Formula  System  Functional  Remark  Maximum possible log10 k∞ at 200 °C, k∞ in s⁻¹  Maximum possible log10 k∞ at 300 °C, k∞ in s⁻¹  Maximum possible log10 k∞ at 400 °C, k∞ in s⁻¹
gas-phase reaction GaH2Et → GaH2 + Et  -  a collision-limit estimate on r²SCAN-D4//PBE0-D3(BJ)  not checked against measurements  -11.1  -5.9  -2.3
gas-phase reaction [AlMe2(SMe)]2 → 2 AlMe2(SMe)  -  a collision-limit estimate on CCSD(T)//PBE0-D3(BJ)  not checked against measurements  2.1  5.4  7.7
gas-phase reaction SnH2(CO) → SnH2 + CO  -  a collision-limit estimate on r²SCAN-D4//PBE0-D3(BJ)  not checked against measurements  8.9  10.2  11.0
gas-phase reaction TeCl(OEt) → TeCl + OEt  -  a collision-limit estimate on ωB97M-V//PBE0-D3(BJ)  not checked against measurements; spin-orbit coupling is treated only roughly  -4.9  -0.8  2.0
gas-phase reaction GeMe3(acac) → GeMe3 + acac  acac: acetylacetonato  a collision-limit estimate on PBE0-D3(BJ)  not checked against measurements  -14.4  -8.4  -4.1
gas-phase reaction AlHBr2 → AlBr2 + H  -  a collision-limit estimate on ωB97M(2)//PBE0-D3(BJ)  not checked against measurements  -21.5  -14.8  -10.2
the gas-phase reaction [ZnH(OtBu)]2 → 2 ZnH(OtBu)  -  a collision-limit estimate on ωB97M-V//PBE0-D3(BJ)  not checked against measurements  0.4  3.7  6.0
gas-phase reaction AlMeCl2(py) → AlMeCl2 + pyridine  py: pyridine  a collision-limit estimate on ωB97M(2)//PBE0-D3(BJ)  not checked against measurements  2.3  5.1  7.1
gas-phase reaction SiH(OMe)3 → SiH(OMe)2 + OMe  -  a collision-limit estimate on ωB97M(2)//PBE0-D3(BJ)  not checked against measurements  -37.0  -27.2  -20.3
gas-phase reaction CH3F → CH3 + F  -  a collision-limit estimate on ωB97M(2)//PBE0-D3(BJ)  not checked against measurements  -33.7  -24.8  -18.5
the gas-phase reaction [MoF5]2 → 2 MoF5  -  a collision-limit estimate on ωB97M(2)//PBE0-D3(BJ)  not checked against measurements; a ground state's spin is unsure  6.1  8.5  10.1
gas-phase reaction Hf(NH2)(NMe2)3 → Hf(NH2)(NMe2)2 + NMe2  -  a collision-limit estimate on ωB97M(2)//PBE0-D3(BJ)  not checked against measurements  -24.1  -16.5  -11.2
gas-phase reaction SbMe2(SMe) → SbMe2 + SMe  -  a collision-limit estimate on ωB97M-V//PBE0-D3(BJ)  not checked against measurements  -9.2  -4.4  -1.1
gas-phase reaction CoCp(CO)(SMe2) → CoCp(SMe2) + CO  -  a collision-limit estimate on ωB97M-V//PBE0-D3(BJ)  not checked against measurements; unsure, as CCSD(T) disagrees; a ground state's spin is unsure  8.6  10.5  11.8
gas-phase reaction GeH2(OMe2) → GeH2 + Me2O  -  a collision-limit estimate on ωB97M(2)//PBE0-D3(BJ)  not checked against measurements  8.9  10.3  11.2
gas-phase reaction AlMe(OH)2 → AlMe(OH) + OH  -  a collision-limit estimate on CCSD(T)//PBE0-D3(BJ)  not checked against measurements  -41.9  -31.4  -24.1
gas-phase reaction LaCl2(NCO) → LaCl2 + NCO  -  a collision-limit estimate on ωB97M-V//PBE0-D3(BJ)  not checked against measurements  -39.2  -29.2  -22.2
the gas-phase reaction MoCpMe(CO)3 → MoCp(CO)3 + Me  -  a collision-limit estimate on ωB97M(2)//PBE0-D3(BJ)  not checked against measurements  -3.7  0.2  2.9
the gas-phase reaction ZnCl2(OMe2) → ZnCl2 + Me2O  -  a collision-limit estimate on CCSD(T)//PBE0-D3(BJ)  not checked against measurements  8.2  9.7  10.8
the gas-phase reaction [Zr(SiH3)4]2 → 2 Zr(SiH3)4  -  a collision-limit estimate on PBE0-D3(BJ)  not checked against measurements; a species has a lower, rearranged form  -26.4  -17.5  -11.3
gas-phase reaction Ca(thd)2 → Ca(thd) + thd  thd: 2,2,6,6-tetramethyl-3,5-heptanedionato  a collision-limit estimate on PBE0-D3(BJ)  not checked against measurements  -34.7  -24.8  -17.8
gas-phase reaction SnCp2 → SnCp + Cp  -  a collision-limit estimate on r²SCAN-D4//PBE0-D3(BJ)  not checked against measurements  -7.9  -2.9  0.6
the gas-phase reaction SiH3(vinyl) → SiH3 + vinyl  -  a collision-limit estimate on r²SCAN-D4//PBE0-D3(BJ)  not checked against measurements  -22.1  -15.0  -10.1
gas-phase reaction NbO(OMe)3 → NbO(OMe)2 + OMe  -  a collision-limit estimate on ωB97M(2)//PBE0-D3(BJ)  not checked against measurements  -30.0  -21.3  -15.2